{"compound": "t-phase HfO2 (space group P42/nmc) with 6.25 cation% C", "system": "fully relaxed, single Hf30C2O64 SQS", "method": "PBEsol", "remark": "the same calculation in r2SCAN+rVV10 missed its lab check; the tetragonal cell is distorted, and is tetragonal only on average", "energy relative to the polar Pca21 phase [meV per formula unit]": 26.1}
{"compound": "α-quartz SiO2", "space_group": "P3221", "system": "Sn_Si-V_O pair, charge -1, spin 1/2, about C1 symmetry, nucleus: Si with 3 O at 1.63 to 1.64 Å, 2.7 Å from the atom with the most spin", "method": "HSE06", "remark": "the isotropic part lacks core polarization", "principal ²⁹Si hyperfine value (smallest in size) [MHz]": -783, "principal ²⁹Si hyperfine value (middle in size) [MHz]": -786, "principal ²⁹Si hyperfine value (largest in size) [MHz]": -877}
{"compound": "process WOF4(g) + e⁻ → WOF3(g) + F⁺(g) + 2e⁻", "method": "PBE0-D3(BJ)//ωB97X-D3(BJ)", "remark": "not checked against measurements", "thermochemical threshold energy at 0 K [eV]": 22.88}
{"compound": "Mo(110) with adsorbed CH2N", "method": "rev-vdW-DF2", "shortest bond from adsorbate C to surface Mo [Å]": 2.27, "shortest bond from adsorbate N to surface Mo [Å]": 2.04, "longest C-H bond length within the adsorbate [Å]": 1.10, "C-N bond length within the adsorbate [Å]": 1.38}
{"compound": "fluorinated monoclinic ZrO2(-111), with 18.0 F per nm²", "system": "etch step *ZrF4 + HCl(g) → *ZrF4-Cl + H (on 1 O) (HCl splitting its H-Cl bond), at a site with one Zr that starts bonded to O at 1.97, O at 1.99, O at 2.24, F at 2.02, F at 2.07, F at 2.16 and F at 2.36 Å, 1.33 nm² cell", "method": "r2SCAN+rVV10", "remark": "the saddle may be that of another motion; the surface is metastable, as it has a lower form", "zero-point correction to the activation barrier (from the adsorbed state) [eV]": 0.09, "zero-point correction to the transition-state energy (relative to the separated reactants) [eV]": 0.15}
{"compound": "amorphous SiC:H dielectric whose H atomic fraction is 42% (represented by Si40C44H60)", "system": "reaction Si-H + HCl → Si-Cl + H2 of one molecule with one Si-H bond, at one 1.49 Å bond picked for a low transition state and for a low product, with the attacked Si bonded to 1 H and 3 C, and the leaving H to 1 Si", "method": "PBE0-D3(BJ) on r2SCAN+rVV10 geometries", "remark": "barely checked against measurements; the glass is a bond-switching model; probably about 0.2 eV too low, to judge by coupled cluster on molecules", "transition-state energy (relative to the free gas and the empty glass) [eV]": 0.70, "activation barrier (from the molecule's lowest state beside the bond) [eV]": 0.71}
{"compound": "amorphous InGaZnO4 of low density (5.53 g/cm³)", "system": "In atom (neighbours O at 2.10, 2.11, 2.14 and 2.15 Å; H at 1.86 Å; nearest metal Zn at 3.03 Å; 1.86 Å from the defect) at interstitial H (charge -1; as H on metal; nearest metals In at 1.9 Å, In at 2.3 Å, Ga at 3.2 Å, In at 3.2 Å and In at 3.3 Å)", "method": "LAK ΔSCF on r2SCAN geometries", "remark": "not checked against measurements; a learned potential made the glass; usually not the lowest form at this charge; without the cell's charged background, about 0.2 eV higher per unit of positive charge", "core-level In 3d binding-energy shift (relative to its element's mean in the defect-free film) [eV]": -0.72}
{"compound": "aqueous SiH3-Cl + H2O reaction (Si-Cl cleavage)", "system": "model with 3 extra explicit waters, reacting associatively in pure water", "method": "ωB97M-V/C-PCM//B3LYP-D4", "remark": "this method missed its lab check", "Gibbs energy of the reactant complex relative to the separated reactants (25 °C) [kJ/mol]": 24.2, "Gibbs energy of the intermediate relative to the separated reactants (adduct, 25 °C) [kJ/mol]": 10.5, "Gibbs energy of the second transition state relative to the separated reactants (Si-Cl breaks and H transfer, 25 °C) [kJ/mol]": 21.9, "Gibbs energy of the product complex relative to the separated reactants (25 °C) [kJ/mol]": -4.2}
{"compound": "the reaction Al(CH3CH(CH2)CH3)2Cl* → Al(CH3CH(CH2)CH3)2* + Cl* on Al/Ni-terminated NiAl(110)", "method": "r2SCAN+rVV10//rev-vdW-DF2", "remark": "this method puts whole depositions too far uphill", "reaction energy (each species adsorbed separately) [eV]": 0.07}
{"compound": "the reaction Co(acac)* → Co* + acac* on Al/Co-terminated CoAl(110)", "system": "acac: acetylacetonate", "method": "optB88-vdW//rev-vdW-DF2", "remark": "this method puts whole depositions too far uphill; the program warned about an electronic state", "reaction energy (each species adsorbed separately) [eV]": 0.07}
{"compound": "rutile TiO2", "system": "Cu_Ti, paramagnetic S = 1/2 center, net charge -2, roughly C2h geometry", "method": "DD-PBE0 on HSE06 geometries", "net spin on all the Cu atoms [electrons]": 0.71, "net spin on all the O atoms [electrons]": 0.29, "net spin on all the Ti atoms [electrons]": 0.00}
{"compound": "gaseous Y(MeCp)2", "system": "name: bis(methylcyclopentadienyl)yttrium", "method": "ωB97X-D3(BJ)", "Hirshfeld charge on the Y atom [e]": 0.32, "Hirshfeld charge on each methylcyclopentadienyl ligand [e]": -0.16, "Hirshfeld spin population on the Y atom": 0.83, "Hirshfeld spin population on each methylcyclopentadienyl ligand": 0.08}